Computed values

Formula, Symmetry, Case, Method, Remark, Formation energy per atom [eV atom⁻¹], experiment
titanium manganese telluride (TiMnTe₈), #89, -, DFT-HSE06, doubtful: it relaxed to a cell whose proportions differ from the given one's by over 8%, -0.28, -
hafnium zinc nitride (Hf₃Zn₃N), #227, -, r2SCAN+D3(BJ), doubtful: it includes the strain energy of another functional's geometry, -0.82, -
intermetallic BaPdGa, #198, -, DFT-r2SCAN, -, -0.71, -
Al1 Si1 Te1, #166, "ultrathin sheet, 1 layer thick", DFT (LDA), doubtful: it includes the strain energy of another functional's geometry, -0.20, -
magnesium cadmium sulfide (MgCd₂S₃), #164, -, DFT-HSE06, -, -0.91, -
Ta2WMn, P4/mmm, -, DFT-r2SCAN, -, -0.06, -
Ga1 Hg1 Sb1 Te1, #160, -, MS0, doubtful: it includes the strain energy of another functional's geometry, -0.19, -
PuI3, Cmcm, -, rVV10, -, -1.59, formation enthalpy = -556 kJ/mol
YbZn11, I41/amd, -, r2SCAN+D4, doubtful: it includes the strain energy of another functional's geometry, -0.21, -
YInSe3, P21/m, -, DFT-r2SCAN, -, -1.42, -
intermetallic Co₃Ni₃Cu, #160, -, DFT-PBEsol, -, 0.02, -
intermetallic AgInSn, #216, -, DFT (LDA), doubtful: it includes the strain energy of another functional's geometry, -0.02, -
CuPt7Au, Imm2, -, DFT-r2SCAN, -, -0.02, -
Ag3CuIn, Pnma, -, PET-OMAD-S (machine-learned potential), -, 0.01, -
zirconium chromium phosphide (ZrCr₆P₄), #187, -, AM05, doubtful: it includes the strain energy of another functional's geometry, -0.65, -
C1 La4 Se3, #13, -, r2SCAN+D3(BJ), doubtful: it includes the strain energy of another functional's geometry, -1.80, -